Calculated properties

PBEsol run on TaCuPtPd (I-4m2) finished: density of states within about 0.2 eV of the Fermi level = 0.879 states/eV per atom, mean Fermi velocity = 2.388 10⁵ m/s, shear modulus (Hill average) = 65.99 GPa, Young's modulus (Hill average) = 181.4 GPa, elastic constant C11 = 295.6 GPa, elastic constant C12 = 221.4 GPa
HSE06 run on WVN (C2/m) finished: density of states within about 0.2 eV of the Fermi level = 0.363 states/eV per atom